Within isotropic Eliashberg theory in r2SCAN, cubic Al1 Ni2 Ti1 [Fm3̄m] is found to have a Tc (iso. Eliashberg, r2SCAN) of 2.8 K.
Within isotropic Eliashberg theory in r2SCAN, cubic Ga2 N1 Ti3 [P4₁32] is found to have a Tc (iso. Eliashberg, r2SCAN) of 0.5 K.
monoclinic N4 Sc2 Zr3 [C2/m] was studied in isotropic Eliashberg theory in r2SCAN, where its Tc (iso. Eliashberg, r2SCAN) equals 2.5 K.
tetragonal Al1 Ge1 Ti1 [I4₁/amd] was studied in isotropic Eliashberg theory in r2SCAN, where its Tc (iso. Eliashberg, r2SCAN) equals 0.0 K.